First-principles data

Task: estimate the transition-state theory on rev-vdW-DF2//r²SCAN+rVV10 result for (3-aminopropyl)triethoxysilane adsorbed on amorphous Al2O3 with 7.2 OH/nm² (1.11 nm² periodic slab model) (remark: not checked against measurements; crowded by its periodic images; one patch of a glass that a learned potential made; the slab has a lower form).
Answer: Arrhenius E_des for intact molecular desorption at 250 °C 1.94 eV, base-10 logarithm of the rate constant for desorption of the intact molecule in s⁻¹ at 150 °C -1.9, base-10 logarithm of the rate constant for desorption of the intact molecule in s⁻¹ at 250 °C 2.6, base-10 logarithm of the rate constant for desorption of the intact molecule in s⁻¹ at 350 °C 5.6 and base-10 logarithm of the rate constant for desorption of the intact molecule in s⁻¹ at 450 °C 7.7

Task: estimate the transition-state theory on optB88-vdW//r²SCAN+rVV10 result for dichlorodimethylsilane adsorbed on amorphous SiO2 with 4.1 OH/nm² (1.45 nm² periodic slab model) (remark: not checked against measurements; one patch of a glass that a learned potential made; the slab has a lower form).
Answer: Arrhenius E_des for intact molecular desorption at 250 °C 0.88 eV, base-10 logarithm of the rate constant for desorption of the intact molecule in s⁻¹ at 150 °C 5.8, base-10 logarithm of the rate constant for desorption of the intact molecule in s⁻¹ at 250 °C 7.8, base-10 logarithm of the rate constant for desorption of the intact molecule in s⁻¹ at 350 °C 9.2 and base-10 logarithm of the rate constant for desorption of the intact molecule in s⁻¹ at 450 °C 10.1

Q: What does transition-state theory on rev-vdW-DF2//r²SCAN+rVV10 give for (cyclopentadienyl)tris(dimethylamido)hafnium adsorbed on a full inhibitor layer of thiophene (bound by thiophene → C4H4S*; 2.7 per nm²) on bare (110) face of tungsten (1.48 nm² periodic slab model) (remark: not checked against measurements; with estimated vibrations)?
A: The Arrhenius E_des for intact molecular desorption at 250 °C is 0.75 eV, the base-10 logarithm of the rate constant for desorption of the intact molecule in s⁻¹ at 150 °C is 10.1, the base-10 logarithm of the rate constant for desorption of the intact molecule in s⁻¹ at 250 °C is 11.8 and the base-10 logarithm of the rate constant for desorption of the intact molecule in s⁻¹ at 350 °C is 13.0.

Task: estimate the transition-state theory on ωB97M-V//r²SCAN+rVV10 result for (ethylcyclopentadienyl)(pyrrolyl)ruthenium adsorbed on a full inhibitor layer of acetic acid (bound by AcOH + NH2* → C2H3O2* + NH3; 4.3 per nm²), less one molecule per cell, on NH2/NH-terminated amorphous Si3N4 (4.3 NH2/nm², 4.3 NH/nm²) (1.16 nm² periodic slab model) (remark: not checked against measurements; one patch of a glass that a learned potential made; the slab has a lower form; with estimated vibrations).
Answer: Arrhenius E_des for intact molecular desorption at 250 °C 1.09 eV, base-10 logarithm of the rate constant for desorption of the intact molecule in s⁻¹ at 150 °C 5.0, base-10 logarithm of the rate constant for desorption of the intact molecule in s⁻¹ at 250 °C 7.5 and base-10 logarithm of the rate constant for desorption of the intact molecule in s⁻¹ at 350 °C 9.1

Q: What does transition-state theory on r²SCAN+rVV10 give for tricarbonyl(1,3-cyclohexadiene)ruthenium adsorbed on a full inhibitor layer of acetylacetone (enol) (bound by Hacac → C5H7O2* + ½ H2; 2.5 per nm²), less one molecule per cell, on bare (0001) face of ruthenium (1.57 nm² periodic slab model) (remark: not checked against measurements; with estimated vibrations)?
A: The Arrhenius E_des for intact molecular desorption at 250 °C is 3.23 eV, the lg(A/s⁻¹) for desorption of the undissociated molecule, T = 250 °C is 20.9, the base-10 logarithm of the rate constant for desorption of the intact molecule in s⁻¹ at 150 °C is -17.6, the base-10 logarithm of the rate constant for desorption of the intact molecule in s⁻¹ at 250 °C is -10.2 and the base-10 logarithm of the rate constant for desorption of the intact molecule in s⁻¹ at 350 °C is -5.2.

Task: estimate the transition-state theory on optB88-vdW//r²SCAN+rVV10 result for tricarbonyl(trimethylenemethane)ruthenium adsorbed on a full inhibitor layer of butanal (bound by butanal → C4H7O* + ½ H2; 5.6 per nm²), less one molecule per cell, on bare TiN(100) (1.78 nm² cell) (remark: not checked against measurements; with estimated vibrations).
Answer: Arrhenius E_des for intact molecular desorption at 250 °C 0.53 eV, base-10 logarithm of the rate constant for desorption of the intact molecule in s⁻¹ at 150 °C 11.2 and base-10 logarithm of the rate constant for desorption of the intact molecule in s⁻¹ at 250 °C 12.4

Q: What does transition-state theory on r²SCAN+rVV10 give for (cyclopentadienyl)tris(dimethylamido)hafnium adsorbed on a full inhibitor layer of 1,3-dimethylimidazol-2-ylidene (bound by IMe + H* → C5H9N2*; 0.8 per nm²) on amorphous HfO2 with 6.7 OH/nm² (1.19 nm² periodic slab model) (remark: not checked against measurements; it binds more strongly between the inhibitors; one patch of a glass that a learned potential made; with estimated vibrations)?
A: The Arrhenius E_des for intact molecular desorption at 250 °C is 1.32 eV, the lg(A/s⁻¹) for desorption of the undissociated molecule, T = 250 °C is 24.1, the base-10 logarithm of the rate constant for desorption of the intact molecule in s⁻¹ at 150 °C is 8.4 and the base-10 logarithm of the rate constant for desorption of the intact molecule in s⁻¹ at 250 °C is 11.4.

Task: estimate the transition-state theory on rev-vdW-DF2//r²SCAN+rVV10 result for MoCl5 adsorbed on a full inhibitor layer of trimethylamine (bound by NMe3 → C3H8N* + ½ H2; 3.3 per nm²), less one molecule per cell, on bare Mo(110) (1.54 nm² cell) (remark: not checked against measurements; with estimated vibrations).
Answer: Arrhenius E_des for intact molecular desorption at 400 °C 5.15 eV, base-10 logarithm of the rate constant for desorption of the intact molecule in s⁻¹ at 250 °C -31.6, base-10 logarithm of the rate constant for desorption of the intact molecule in s⁻¹ at 400 °C -20.5 and base-10 logarithm of the rate constant for desorption of the intact molecule in s⁻¹ at 550 °C -13.5